DFT results

K2PdSSe (Cm) by MACE-MPA-0+D3(BJ) (machine-learned potential) → formation energy -0.97 eV/atom
TaW5Pt2 (P-4m2) by PET-OMAD-S (machine-learned potential) → formation energy -0.07 eV/atom
Zr3TaC2N2 (R-3m) by r²SCAN+SOC (remark: doubtful: it includes the strain energy of another functional's geometry) → formation energy -1.46 eV/atom
Hf3Zn3N (Fd-3m) by optB88-vdW (remark: doubtful: it includes the strain energy of another functional's geometry) → formation energy -0.80 eV/atom
PbCu2O2 (I41/amd) by DFT-PBEsol → formation energy -0.64 eV/atom
TiNb4 (C2/m) by PET-OMAD-S (machine-learned potential) → formation energy 0.02 eV/atom
Hf2AlSi2 (Immm) by PET-OMat-S (machine-learned potential) → formation energy -0.64 eV/atom
Nb2CoAl3 (P63/mmc) by MACE-MPA-0 (machine-learned potential) → formation energy -0.47 eV/atom
Ca2W2N5 (C2/m) by r²SCAN+SOC (remark: doubtful: it includes the strain energy of another functional's geometry) → formation energy -0.92 eV/atom
Ta3WC3 (R3m) by DFT-r2SCAN → formation energy -0.46 eV/atom
Pt4NiAl5 (Cmmm) by r²SCAN+rVV10 → formation energy -0.91 eV/atom
MgTaRh2 (P4/mmm) by DFT-HSE06 (remark: doubtful: it includes the strain energy of another functional's geometry) → formation energy -0.72 eV/atom
Ba2AuO2Br (R-3m) by SevenNet-l3i5 (machine-learned potential) → formation energy -2.02 eV/atom
Pt5NiGe3 (Amm2) by DFT-HSE06 (remark: doubtful: it includes the strain energy of another functional's geometry) → formation energy -0.53 eV/atom
TaW7As8 (Cm) by SevenNet-l3i5 (machine-learned potential) → formation energy -0.08 eV/atom
Mg2Cd3STe4 (Cm) by DFT-r2SCAN → formation energy -0.83 eV/atom